[r2SCAN meta-GGA] cubic HfRuIrAl (space group No. 216): mean on-site force constant Φ_ii of Hf = 275 N/m, mean on-site force constant Φ_ii of Ru = 230 N/m, mean on-site force constant Φ_ii of Ir = 238 N/m, mean on-site force constant Φ_ii of Al = 133 N/m